r²SCAN gives YAlO3 (R32) (+1.2% uniaxial strain along [1-100]) (remark: doubtful) an orientationally averaged effective hole mass (harmonic average) of 1.703 m0.

GGA-PBEsol gives Cu6Se8TaV (#115) an orientationally averaged effective hole mass (harmonic average) of 0.568 m0.

GGA-PBE gives Hf2O8SiZr (#119) an orientationally averaged effective hole mass (harmonic average) of 3.687 m0.

GGA-PBE gives beta-AlGaO3 (+1.5% uniaxial strain parallel to [010]) an orientationally averaged effective hole mass (harmonic average) of 4.726 m0, an elastic strain energy of 1.908 meV per atom and a σ (uniaxial, tension positive) of 4.066 GPa.